| Crystal | System | Functional | Remark | Core-level Hf 4f7/2 binding-energy shift (relative to Hf bonded to 4 N in gaseous Hf(NEt2)4) [eV] |
|---|---|---|---|---|
| hydroxylated monoclinic HfO2(-111) surface (2.3 terminal OH/nm², 2.3 bridging OH/nm²) | Hf atom (bonded to 4 N, and to O of the surface) of intact adsorbed Hf(NEt2)4, adsorbate coverage of 0.57 per nm² | PBEsol ΔSCF on r²SCAN+rVV10 geometries | not checked against measurements; at best metastable, as a reacted form is lower; less sure for a transition metal in a compound | -0.19 |